Simulation summary

baddeleyite (zirconia), fluorine atom occupying an oxygen lattice site adjacent to a strontium atom occupying a zirconium lattice site, charge 0, spin 1/2, on the O site with 3 Zr at a mean 2.09 Å, about C1 symmetry, nucleus: Zr with 7 O at 2.05 to 2.25 Å, 3.12 Å from the atom with the most spin | DFT-HSE06 (remark: this charge is never the stable one; the isotropic part lacks core polarization) | ⁹¹Zr anisotropic hyperfine coupling constant b (A∥ = a + 2b) 0.17 MHz